rhombohedral GaScAl₂O₆ (R3); r²SCAN (remark: doubtful: it includes the strain energy of another functional's geometry); ΔHf: -3.06 eV atom⁻¹
trigonal Ge₂ScGaTe₅ (P3m1); rVV10 (remark: doubtful: the cell and its end members may not have kept one structure); mixing enthalpy with respect to P-3m1 Ge₂Ga₂Te₅ and P-3m1 Ge₂Sc₂Te₅: -12.68 meV/atom